Calculated properties

Q: What does GGA-PBEsol give for the (11-20) surface plane of Ti4InGeC2 [P-6m2, No. 187] (4.6-Å-thick slab)?
A: The surface energy is 2.5 J/m².

Q: What does PET-OMat-S (machine-learned potential) give for the (010) surface plane of Mg2Zn3SSe4 [Cm, No. 8] (6.0-Å-thick slab)?
A: The surface energy is 0.4 J/m².